Relaxed structures from a DFT study of the reaction Ta(CH3)3Cl2* → Ta(CH2)(CH3)2Cl2* + H* on Si-terminated TaSi2(10-12) precovered with 6.5 I per nm²

They can include metastable forms and reference structures, such as a clean host or a free molecule. Learned potentials proposed many of the starting structures, and made any amorphous part.

A slab (I10Si60Ta27), relaxed in rev-vdW-DF2 with the first 45 atoms held:
97
Lattice="14.3049 0 0 -4.6427 10.6756 0 0 0 27.5" pbc="T T F"
Si 10.787 1.638 6
Si 6.519 2.264 6.038
Si -0.298 5.197 6
Si 9.74 5.822 6.038
Si 2.923 8.755 6
Si -1.344 9.381 6.038
Si 13.721 0.529 6.488
Si 2.636 4.087 6.488
Si 5.857 7.646 6.488
Ta 8.317 0.564 6.88
Si 4.068 1.101 6.86
Ta 11.538 4.123 6.88
Si 7.289 4.66 6.86
Ta 0.454 7.681 6.88
Si 10.509 8.218 6.86
Ta 0.257 3.004 7.31
Ta 3.478 6.563 7.31
Ta 6.698 10.121 7.31
Ta 1.67 0.107 7.74
Ta 4.891 3.665 7.74
Ta 8.112 7.224 7.74
Si 9.069 3.049 7.759
Si -2.015 6.607 7.759
Si 1.205 10.166 7.759
Si 12.182 1.921 8.132
Si 1.098 5.48 8.132
Si 4.319 9.038 8.132
Si 6.761 2.045 8.581
Si 2.493 2.671 8.62
Si 9.981 5.604 8.581
Si 5.714 6.229 8.62
Si -1.103 9.162 8.581
Si 8.935 9.788 8.62
Si 9.695 0.936 9.069
Si -1.389 4.494 9.069
Si 1.831 8.053 9.069
Si 0.042 1.508 9.442
Si 3.263 5.067 9.442
Si 6.483 8.625 9.442
Ta 4.291 0.971 9.461
Ta 7.512 4.53 9.461
Ta 10.733 8.088 9.461
Ta 10.536 3.411 9.891
Ta -0.548 6.97 9.891
Ta 2.672 10.528 9.891
Ta 11.944 0.525 10.27
Si 5.064 3.469 10.303
Ta 0.851 4.089 10.285
Si 8.266 6.996 10.326
Ta 4.095 7.646 10.287
Si -2.813 10.551 10.322
Si 8.194 2.326 10.674
Si 11.404 5.882 10.701
Si 0.322 9.429 10.692
Si 2.578 2.389 11.136
Si 12.771 3.104 11.149
Si 1.712 6.632 11.149
Si 4.914 10.193 11.143
Si 9.091 9.546 11.215
Si 5.892 6.027 11.284
Si 5.746 1.301 11.688
Si 8.881 4.902 11.727
Si -2.201 8.446 11.776
Ta 0.214 1.433 11.972
Ta 6.696 8.522 12.001
Ta 3.473 4.988 12.103
Si 10.371 1.887 12.174
Si -0.644 5.432 12.206
Si 2.57 8.994 12.198
Ta 3.315 0.214 12.443
Ta 6.558 3.774 12.367
Ta 9.74 7.356 12.415
Ta 7.974 0.893 12.815
Ta 11.133 4.395 12.784
Ta 0.085 7.959 12.813
Si 12.173 0.349 12.867
Si 4.121 2.616 12.919
Si 1.173 3.742 12.985
Si 4.417 7.518 12.966
Si -3.709 9.947 13.094
Si 7.44 6.264 13.295
Si -2.248 6.667 13.527
Si 0.992 10.275 13.507
Si 8.907 3.285 13.624
Si 12.814 2.635 13.716
Si 5.328 10.124 13.732
Si 1.925 6.389 13.819
I 4.875 4.269 14.716
I 9.577 8.739 15.053
I 2.834 0.895 15.235
I 6.813 0.661 15.508
I -0.993 7.763 15.516
I 1.069 4.581 15.649
I 3.347 7.526 15.792
I 7.554 6.047 15.922
I 13.081 1.977 16.172
I 5.892 9.932 16.209
